DFT results

InGaZnO4 (amorphous, low density, 5.24 g/cm³), In atom (neighbours O at 2.08, 2.14, 2.26 and 2.31 Å; nearest metal Zn at 3.21 Å; 1.8 Å from the defect) with the most spin in its sphere at an O vacancy (charge +1; the missing O was bonded to 1 In, 1 Ga and 1 Zn; nearest metals In at 1.8 Å, Zn at 2.1 Å, Ga at 2.8 Å, In at 3.0 Å and Ga at 3.3 Å) by LAK on r2SCAN geometries (remark: not checked against measurements; a learned potential made the glass; the isotropic part lacks core polarization; this form is never the stable one in HSE06) → isotropic ¹¹⁵In hyperfine coupling 4872 MHz, principal ¹¹⁵In hyperfine value (smallest in size) 4778 MHz, principal ¹¹⁵In hyperfine value (middle in size) 4779 MHz, principal ¹¹⁵In hyperfine value (largest in size) 5058 MHz
Al3Ti (#139), self-supporting film (orientation (101), thickness 0.79 nm), D022 structure, 9 atomic layers, both faces Al-terminated and cut 0.87 Å above the next Al layer, 300 K, current along [1-1-1] by PBEsol on rescaled r2SCAN geometries (remark: not checked against measurements) → ballistic conductance per width (Fermi level shifted by -0.2 eV) 5.09 G₀/nm, ballistic conductance per width (Fermi level shifted by -0.1 eV) 4.48 G₀/nm, ballistic conductance per width (Fermi level shifted by +0.1 eV) 3.78 G₀/nm, ballistic conductance per width (Fermi level shifted by +0.2 eV) 3.01 G₀/nm
(2×1)-reconstructed Ge(100) surface with each dimer capped by one OH and one H and all OH on the same side of the row, band of the Ge-O stretch of OH bonded to Ge (2 modes per cell) at the reacting site after the step O-H* + SiMe3(NMe2) → O-SiMe3* + HNMe2, 1.3 nm² cell by rev-vdW-DF2 (remark: the product may have lower forms) → mean length of the stretching bonds 1.814 Å
gas-phase ion-pair dissociation e⁻ + SFCl → SF⁺ + Cl⁻ + e⁻ by B2GP-PLYP-D3(BJ)//ωB97X-D3(BJ) (remark: not checked against measurements) → thermochemical threshold energy at 0 K 9.22 eV